## Ti2VGa3 (Immm)
r2SCAN meta-GGA results
mean atoms-in-molecules (AIM) basin volume for Ti: 11.7 Å³
mean atoms-in-molecules (AIM) basin volume for V: 12.5 Å³
mean atoms-in-molecules (AIM) basin volume for Ga: 19.4 Å³

## Mn3NpO6F2 (C2/m)
r2SCAN+U results
mean atoms-in-molecules (AIM) basin volume for Mn: 8.7 Å³
mean atoms-in-molecules (AIM) basin volume for Np: 14.6 Å³
mean atoms-in-molecules (AIM) basin volume for O: 13.4 Å³
mean atoms-in-molecules (AIM) basin volume for F: 13.4 Å³

## LaCu3Zn2 (Cmmm)
r2SCAN meta-GGA results
imaginary part of the interband dielectric function at 3 eV: 8.9
imaginary part of the interband dielectric function at 5 eV: 7.8

## CuCoPtS4 (Imma)
HSE06 hybrid DFT results
calculated band gap: 1.12 eV